r2SCAN run on monoclinic Ga4P3Sb(010) surface (Cm), 5.9 Å slab finished: surface energy γ = 0.77 J m-2
GW (G₀W₀@r2SCAN) run on Sr3In2As4 (C2/m), (110) surface, 12.1 Å film finished: calculated bandgap energy = 1.83 eV
HSE06+D3(BJ) run on tetragonal RuS (P4/nmm), sheet, 1-layer finished: calculated bandgap energy = 0.00 eV
HSE06 run on orthorhombic Cu4InPb5Ti6 (Amm2) finished: formation energy = 0.03 eV per atom
PBEsol+DMFT run on MnGa12 (Im-3), (001) surface, 3.7 Å film finished: largest persistent d-electron local moment in the paramagnet = 3.313 Bohr magnetons, maximum equal-time d-shell moment = 3.499 Bohr magnetons
r2SCAN+SOC run on orthorhombic BNi2Pd (Cmcm), Ga_B center, substituted fraction x = 1/6 (remark: doubtful: it includes the strain energy of another functional's geometry) finished: ΔE_sub = 0.65 eV
LAK run on O4SiZn2-V, As_Zn center (site 2 of 3), substituted fraction x = 1/8 (remark: doubtful: it includes the strain energy of another functional's geometry) finished: ΔE_sub = 5.12 eV
PBEsol run on cubic CuGaGe(110) surface (F-43m), 6.1 Å slab finished: density of states within about 0.2 eV of the Fermi energy = 0.505 states/eV per atom